Computed values

optB88-vdW//r2SCAN+rVV10 predicts that the reaction Si-H* + RuCp2 → Si-Ru(C5H5)* + CpH (with further changes of bonds; RuCp2 = bis(cyclopentadienyl)ruthenium) on Si(100)-(2×1) surface with one OH and one H per dimer and all OH groups aligned on one side of the row (in-plane cell area 1.18 nm²) (remark: r2SCAN+rVV10 missed its lab check on barriers) has an activation barrier from the adsorbed state of 2.25 eV and an apparent barrier (transition state vs. separated reactants) of 1.31 eV.